DFT results

NaAgGa₂O₄ (space group P3̄m1, no. 164) by r²SCANh (remark: without LO-TO splitting) → highest-frequency Γ mode without LO–TO splitting 681 cm-1
Ti₃Sn₂O₁₀ (space group Cmm2, no. 35) by r2SCAN (remark: without LO-TO splitting) → highest-frequency Γ mode without LO–TO splitting 790 cm-1
ZnHfN₂ (space group P3m1, no. 156) by r²SCANh (remark: without LO-TO splitting) → highest-frequency Γ mode without LO–TO splitting 718 cm-1
Gd₆WO₁₂ (space group R3̄, no. 148) by HSE06 (remark: without LO-TO splitting) → highest-frequency Γ mode without LO–TO splitting 803 cm-1
Bi₄TeS₅ (space group C2/m, no. 12) by r²SCAN+rVV10 (remark: without LO-TO splitting) → highest-frequency Γ mode without LO–TO splitting 284 cm-1
rubidium metatitanate (space group Cmce, no. 64) by HSE06 (remark: without LO-TO splitting) → highest-frequency Γ mode without LO–TO splitting 868 cm-1
Sn2MoO6 (space group P42/mnm) by HSEsol (remark: without LO-TO splitting) → highest-frequency Γ mode without LO–TO splitting 790 cm-1
Ba₂LaTaO₆ (space group C2/m, no. 12) by r²SCAN0 (remark: without LO-TO splitting) → highest-frequency Γ mode without LO–TO splitting 815 cm-1